First-principles data

Task: estimate the DFT (r2SCAN) result for Cu4Zn3Ga2 (R-3m).
Answer: E_form -0.10 eV per atom

Task: estimate the DFT (r2SCAN) result for LaRhIrGa2 (I-4m2).
Answer: E_form -0.86 eV per atom